Crystal; Symmetry; Case; Theory; Remark; Result
NbFe3; Pm-3m; -; OFR2; -; net spin moment 0.75 μ_B/atom
NiPtW; I4mm, tetragonal; (100)-oriented surface, 4.1 Å film; PBEsol; -; calculated band-gap energy 0.00 eV
Ir7CoFe4; Cmmm, orthorhombic; -; PBEsol; not the ground state; B0 241 GPa
ordered GaTe0.5Se0.5; C2/m, monoclinic; 2D sheet, 1 layer; r2SCAN+D3(BJ); -; hole effective mass mh* harmonically averaged over directions 2.711 mₑ